Computed values

[DFT-r2SCAN] Cu2GeS4Sr in P3221: net moment = 0.00 μB/atom
[HSE06+D3] CuCdAuSiTe4 in I-4: net moment = 0.00 μB/atom
[DFT-r2SCAN] Mo5TiV6 in Cmmm (remark: the magnetic order is undecided): net moment = 0.13 μB/atom
[r2SCAN+rVV10] copper(I) azide in I41/amd: net moment = 0.00 μB/atom
[r2SCAN+rVV10] thulium tantalate in P2/c (remark: 4f moments left out): net moment = 0.00 μB/atom
[r2SCAN+U] Mg3Mo2O7 in Cc (remark: the magnetic order is undecided): net moment = 0.33 μB/atom
[r2SCAN+rVV10] Mg5Sb4Sr in P-3m1: net moment = 0.00 μB/atom
[DFT-HSE06] cubic perovskite barium cerate: net moment = 0.00 μB/atom
[r2SCAN+U] Ba4CaCu2V4F28 in C2 (remark: the magnetic order is undecided): net moment = 0.10 μB/atom
[DFT-r2SCAN] HgTe3Zn2 in Imm2: net moment = 0.00 μB/atom
[r2SCAN+rVV10] AgIn5S8 in R-3m: net moment = 0.00 μB/atom
[DFT-r2SCAN] GeS4Si in I-4: net moment = 0.00 μB/atom